First-principles data

When hexagonal Ta<sub>2</sub>CN (P-6m2, No. 187) is calculated with PET-OMAD-S (machine-learned potential), the formation energy is -0.85 eV per atom.
We ran vdW-DF2 on CaNiAl (Pbcm) (remark: doubtful: it includes the strain energy of another functional's geometry) and found that its formation energy is -0.51 eV per atom.
We ran HSE06 hybrid DFT on CaLa2RhS5O (P1) (remark: doubtful: it includes the strain energy of another functional's geometry) and found that its formation energy is -1.86 eV per atom.
When orthorhombic ordered Na<sub>0.5</sub>Li<sub>0.5</sub>RaAgAs<sub>2</sub> (C222, No. 21) is calculated with PET-MAD-S 1.6 (machine-learned potential), the formation energy is -0.73 eV per atom.
When Co3NiCu3 (I4mm) is calculated with DFT (PBEsol), the formation energy is 0.08 eV per atom.
We ran GAM on Mg2Hg2PbGe3As8 (C2) and found that its formation energy is 0.08 eV per atom.
When trigonal Hf<sub>9</sub>TaNb<sub>2</sub>O<sub>3</sub> (P-3m1, No. 164) is calculated with HSE06 hybrid DFT (remark: doubtful: it includes the strain energy of another functional's geometry), the formation energy is -1.08 eV per atom.
When orthorhombic Fe<sub>2</sub>NiPt<sub>4</sub>In (Fmmm, No. 69) is calculated with r2SCAN+rVV10 (remark: doubtful: it includes the strain energy of another functional's geometry), the formation energy is -0.34 eV per atom.